Simulation summary

At the r2SCAN level, an O atom (bonded to 2 In and 1 Ga; to 2 In, 1 Ga and 1 Zn without the defect; 3.52 Å from the defect) at an O vacancy (charge +2; the missing O was bonded to 1 In and 3 Zn; nearest metals In at 2.0 Å, Zn at 2.0 Å, Zn at 2.3 Å, Zn at 3.1 Å and Zn at 3.2 Å) in a-InGaZnO₄ at a low density of 4.75 g/cm³ (remark: such values missed their lab check; a learned potential made the glass) shows a quadrupole coupling C_Q of ¹⁷O of 4.59 MHz and a field-gradient asymmetry η of 0.42.